DFT-PBEsol predicts that WC-type tungsten mononitride (-1.5% equibiaxial strain in (0001)) has a lowest Γ-point phonon frequency excluding acoustic modes (imaginary reported as negative) of 478.0 cm-1.